First-principles data

1. Ti₂MoAu in Fm3̄m, no. 225: r2SCAN density 10.09 g/cm^3, energy relative to competing phases 77 meV/atom, cohesive energy 4.90 eV/atom, electronic DOS g(EF) 0.98 per eV per atom
2. wolframite-type MnMoO₄: r2SCAN+U shear modulus G 40 GPa, Young modulus 109 GPa
3. CeSb in Fm3̄m, no. 225: r2SCAN mean atomic volume 34.2 A^3/atom
4. Rb₃AuSn₄ in Pmmn, no. 59: r2SCAN mean atomic volume 39.8 A^3/atom